Calculated properties

At the HSE06-D3(BJ)//r2SCAN+rVV10 level, the reaction [C4H10O2Si]H* + HfCl4 → [C4H10O2Si]HfCl3* + HCl at a full inhibitor layer of butyltrihydroxysilane (bound by Si(nBu)(OH)3 + H* → SiC4H11O2* + H2O; 2.8 per nm²) on amorphous SiO2 with 4.1 OH/nm² (1.45 nm² cell) (remark: not checked against measurements; one patch of a glass that a learned potential made; the slab has a lower form) shows a TS energy relative to separated reactants of -0.83 eV, a transition-state energy relative to the adsorbed state of 0.78 eV, a reaction energy from the separated reactants to the adsorbed products of -1.02 eV and a reaction energy to the fully separated products, referenced to the separated reactants of -0.65 eV. According to r2SCAN-D4/SMD//B3LYP-D4, the aqueous cleavage of the Y-O bond of YF2(H2O)-OY(OH)2(H2O) (a cluster model of Y2O3) by F⁻ (3 further explicit waters, etchant at 1 mol/L, an alternative to the lowest path found, a path on which the metal first binds the new group) (remark: this method missed its lab check; the metal has fewer neighbors than in many solids, so may react far more easily than its film; the metal may hold too few waters; ωB97M-V's barriers on metals are below measured ones; forms with a further bridge, which can be much lower, were left out) has a Δ‡G at 25 °C (greatest increase from the reactants or any preceding local minimum) of 42.6 kJ mol⁻¹. At the r2SCAN+rVV10 level, a surface N atom (bonded to 2 H and Si; level with the surface's top heavy atom; one of 2 alike) of amorphous Si2N2O with 1.7 NH2, 3.4 OH and 3.4 NH per nm² (remark: one small patch, and a learned potential made the glass; the surface is metastable, as it has a lower form) shows a bonded N–H distance of 1.01 angstrom and a bonded N–Si distance of 1.71 angstrom. At the DFT-PBEsol level, Ru(0001) slab shows a work function Φ of 5.18 eV. At the LAK on r2SCAN geometries level, a Ga atom (bonded to 4 O; 3.73 Å from the defect) at an O vacancy holding one H (charge +1; as H on metal; the missing O was bonded to 3 Ga; nearest metals Ga at 1.8 Å, Ga at 1.8 Å, Ga at 2.2 Å, Ga at 3.5 Å and Ga at 3.9 Å) in amorphous In-Ga mixed oxide with a molar In-to-Ga ratio of 1:5 (remark: such values missed their lab check; a learned potential made the glass) shows a ⁷¹Ga QCC (C_Q) of 15.0 MHz. At the LAK on r2SCAN geometries level, a Ga atom (bonded to 5 O; 3.74 Å from the defect) at interstitial H (charge +1; as a hydroxyl; nearest metals Zn at 2.5 Å, Zn at 2.5 Å, Zn at 2.5 Å, Ga at 3.2 Å and Ga at 3.2 Å) in amorphous In-Ga-Zn oxide (In:Ga:Zn = 1:2:1) (remark: such values missed their lab check; a learned potential made the glass) shows a ⁷¹Ga QCC (C_Q) of 9.8 MHz. According to RPBE ΔSCF on r2SCAN+rVV10 geometries, a surface Co atom (bonded to 9 Co, and to O of the adsorbate; 0.2 Å above the adsorbate-free surface's top heavy atom) beside intact adsorbed iPrOH on clean Co(0001) (coverage 1.19 per nm²) (remark: its calibration, in a metal, may not carry over; about the mean of a spin-split line) has a BE(Co 2p3/2) relative to the Fermi edge with single-line experimental calibration of 778.15 eV. At the B2GP-PLYP-D3(BJ)//ωB97X-D3(BJ) level, the gas-phase dissociative electron attachment e⁻ + BMe(NMe2)2 → BMe(NMe2) + NMe2⁻ (remark: not checked against measurements) shows a thermodynamic threshold energy at 0 K of 4.13 eV. At the r2SCAN+rVV10 level, an unsupported 6-cation-layer (001) slab cleaved from ferroelectric o-Hf0.5Zr0.5O2 (Pca21) (polar axis c, Hf and Zr in alternate planes, with 1 HF taken up on each face per 26 Å² cell, faces named by its polarization as cut) (remark: not checked against measurements; the film left that phase as it relaxed, and what it became depends on the search; rough, as the bare film leaves this phase) shows a binding energy per adsorbed HF relative to the pristine film (negative for favorable binding) of -2.079 eV. At the RPBE level, an ordered alloy with B on 1 of 32 Si sites in Si [Fd-3m] (neutral Si31B cell of symmetry I-43m, in tension along [111], other stresses relaxed) shows a true stress σ at a tensile strain of 1% of 1.60 GPa, a true stress σ at a tensile strain of 2.5% of 3.98 GPa, a true stress σ at a tensile strain of 5% of 7.77 GPa, a true stress σ at a tensile strain of 7.5% of 11.3 GPa, a true stress σ at a tensile strain of 10% of 14.3 GPa and a true stress σ at a tensile strain of 12.5% of 16.7 GPa. At the LAK on r2SCAN geometries level, an O atom (bonded to 1 In, 1 Ga and 1 Zn; 2.62 Å from the defect) at an O vacancy holding one H (charge -1; as H on metal; the missing O was bonded to 1 In, 2 Ga and 1 Zn; nearest metals Ga at 1.3 Å, In at 1.7 Å, Zn at 2.7 Å, Ga at 3.1 Å and Zn at 3.3 Å) in amorphous mixed oxide of indium, gallium and zinc in the atomic proportions 2:1:3 (remark: such values missed their lab check; a learned potential made the glass; metals trap two of the electrons, and in HSE06 such forms are almost never as stable as charge +1) shows a ¹⁷O quadrupole coupling C_Q (eQV_zz/h) of 4.36 MHz. According to r2SCAN+rVV10//rev-vdW-DF2, CoH(PF3)2* → CoH(PF3)* + PF3* on Co/Si-terminated CoSi(100) (remark: this method puts whole depositions too far uphill; the slab's lower magnetic state isn't used) has a reaction energy with each species adsorbed separately of -0.26 eV. At the r2SCAN+rVV10 level, the reaction Ru(dmbd)(CO)2* + H2 → Ru(dmbd)(CO)2(H2) (which leaves the surface) on β-Si3N4(0001) with 6.0 OH and 6.0 NH per nm², carrying the product of Ru(dmbd)(CO)3 → Ru(dmbd)(CO)2* + CO (1.50 nm² cell) (remark: not checked against measurements; the slab has a lower form) shows a reaction energy from the separated reactants to the adsorbed products of -0.23 eV, a reaction energy to the fully separated products, referenced to the separated reactants of 0.39 eV and an energy of desorption of the volatile product of 0.61 eV. At the r2SCAN-D4/SMD//B3LYP-D4 level, the aqueous oxidation of the Ga-Sb bond of GaCl2(H2O)-SbH2 (a cluster model of GaSb) by H2O2 (3 further explicit waters, etchant at 1 mol/L, an alternative to the lowest path found, one-step oxidation) (remark: this method missed its lab check; the metal has fewer neighbors than in many solids, so may react far more easily than its film; the metal may hold too few waters; ωB97M-V's barriers on metals are below measured ones) shows a Δ‡G at 25 °C (greatest increase from the reactants or any preceding local minimum) of 40.1 kJ mol⁻¹. According to transition-state theory on PBE0-D3(BJ) with Lindemann falloff, the gas-phase reaction Al(N(CH3)2)2(acac) → Al(CH3C(O)CHC(CH2)O)(N(CH3)2) + HN(CH3)2 (acac: acetylacetonate) (remark: the same calculation in ωB97M-V missed its lab check on main-group rates; the saddle lies below the separated products) has a log10 of the pressure-dependent rate constant in s⁻¹ at 300 °C and 100 Pa of N2 of 1.4. According to HSE06-D3(BJ)//r2SCAN+rVV10, the reaction S (adatom) + Si (top layer) → S (top layer) + Si (adatom) (incorporation of an adatom) on clean Si(001)-2×1 at an in-plane strain of −1.5% (2.29 nm² cell) (remark: not checked against measurements) has an incorporation energy, with negative values meaning that incorporation is favored of 0.62 eV. At the detailed balance with unit sticking on optB88-vdW//rev-vdW-DF2 level, Rh(C2H4)2(acac) adsorbed on Rh(111) (acac: acetylacetonate) (remark: the same calculation in rev-vdW-DF2 missed its lab check on binding energies) shows a log10(kd/s⁻¹) for desorption at 200 °C of -6.4, a log10(kd/s⁻¹) for desorption at 300 °C of -1.8 and a log10(kd/s⁻¹) for desorption at 400 °C of 1.4. According to transition-state theory on rev-vdW-DF2//r2SCAN+rVV10, the reaction HfCpCl3 → Hf(C5H5)Cl2* + Cl* (HfCpCl3 = trichloro(cyclopentadienyl)hafnium) on amorphous WO3 surface bearing 4.1 OH groups per square nanometer, a model of the native oxide on W metal (1.46 nm² cell, gas at 10 Pa) (remark: this method missed its lab check on sticking probabilities; one patch of a glass that a learned potential made; the product can fall back, so it assumes a further step that takes 1 s; with estimated vibrations) has a log10 of the net rate per site in s⁻¹ at 150 °C, for this reaction in the absence of competing ones of -16.0, a log10 of the net rate per site in s⁻¹ at 250 °C, for this reaction in the absence of competing ones of -16.0, a log10 of the net rate per site in s⁻¹ at 350 °C, for this reaction in the absence of competing ones of -15.9 and a log10 of the net rate per site in s⁻¹ at 450 °C, for this reaction in the absence of competing ones of -15.9. At the HSE06 on r2SCAN+rVV10 geometries level, ZrO2 + 6.25 at.% Sc (cation basis), orthorhombic Pbca, antipolar, with 1.56% of O sites empty to balance the dopant charge (clamped to the polar phase's (111) plane at -1% biaxial strain, in its own lowest orientation, one quasi-random Zr30Sc2O63 cell) (remark: not checked against measurements) shows an energy relative to the polar orthorhombic Pca2_1 film of -7.0 meV per formula unit. According to HSE06 + Boltzmann transport with a constant relaxation time, B2 RuHf (r2SCAN structure) (remark: the same calculation in r2SCAN missed its lab check on Hall coefficients for a constant mean free path) has a 295 K ordinary Hall coeff. (low field, − for electrons, + for holes) of 7.94 ×10⁻¹⁰ m³/C. At the DFT-r2SCAN level, a sulfur dopant on a carbon site (SC) in 4H-SiC (on the 2b site with 4 Si neighbours at a mean 1.88 Å) (remark: this charge state isn't settled) shows a QTAIM charge of the S atom with the defect in the +2 charge state of -1.66 e and a QTAIM charge of the S atom with the defect in the 0 charge state of -1.61 e. According to DFT-r2SCAN, a Zn atom (bonded to 5 O; to 4 O without the defect; 3.97 Å from the defect) at an O vacancy holding one H (charge +1; as H on metal; the missing O was bonded to 1 In, 1 Ga and 2 Zn; nearest metals Zn at 1.7 Å, Zn at 1.8 Å, Ga at 2.1 Å, In at 3.0 Å and Zn at 3.2 Å) in a-InGaZnO4 obtained at a quenching rate of 3 K ps⁻¹ (remark: such values missed their lab check; a learned potential made the glass; includes a lasting rearrangement of the glass) has a zinc-67 quadrupolar coupling C_Q of -23.5 MHz and an asymmetry parameter of the nuclear quadrupole interaction of 0.46. At the ωB97M-V without VV10//ωB97X-D3(BJ) level, gaseous PH2(OSiMe3) (name: (trimethylsiloxy)phosphine) (remark: not checked against measurements) shows an electronic contribution to the mean static polarizability of 13.7 Å³. At the HSE06 on r2SCAN geometries level, an O atom (bonded to 1 In and 3 Zn; 3.11 Å from the defect) at an O vacancy holding one H (charge +1; as H on metal; the missing O was bonded to 1 Ga and 3 Zn; nearest metals Zn at 1.8 Å, Zn at 1.9 Å, Zn at 2.3 Å, Ga at 2.8 Å and Zn at 3.3 Å) in amorphous mixed oxide of indium, gallium and zinc in the atomic proportions 1:3:6 (remark: such values missed their lab check; a learned potential made the glass) shows a ¹⁷O quadrupole coupling C_Q (eQV_zz/h) of -2.94 MHz.